Computed values

zinc-blende BAs, N hopping between interstitial positions, q = +1 | hybrid DFT (HSE06) | migration barrier (in all three dimensions) 1.72 eV
W, W-vacancy-assisted migration of W-site Cr | DFT (r2SCAN) (remark: The final single points moved r2SCAN's barrier by +0.25 eV, so it depends on the k-points, or on which electronic state a run finds) | migration barrier (in all three dimensions) 1.85 eV | top of the highest hop in which the guest moves 1.39 eV | activation energy of diffusion 5.51 eV | vacancy formation energy 3.67 eV | solute-vacancy binding energy (positive if they attract) 0.01 eV; vs experiment: W (phase not stated): activation energy of diffusion 546 kJ/mol (for Cr, 1909 to 2658 K)
rock-salt SrO, O vacancy hopping, q = +2 | RPA+ on HSE06's orbitals (remark: not checked against measurements) | migration barrier (one hop, over the shortest distance, 3.65 Å) 1.70 eV
rhombohedral LiTaO3, Pt hopping between interstitial positions, q = +2 | hybrid DFT (HSE06) | migration barrier (in all three dimensions) 1.51 eV
Na2Ho2B2TeO10 (P21/c), Na migration by the interstitial mechanism, charge: 1, path: the easiest | r2SCAN on a learned potential's paths | migration barrier 0.17 eV
ordered In0.25Ga0.75N (Cm), In vacancy hopping, ion charge: 3, path: the easiest | HSE06 on a learned potential's paths | migration barrier 1.29 eV
HfSiO4, Ag migration by the interstitial mechanism, zircon-type, charge 0, unpaired electrons: 1 | RPA+ on HSE06's orbitals (remark: The program warned of lost_moment; this method missed its lab check) | migration barrier (along [0 0 1]) 0.07 eV
MgO, F hopping between interstitial positions, q = -1 | RPA+ on HSE06's orbitals (remark: this method missed its lab check) | migration barrier (in all three dimensions) 0.84 eV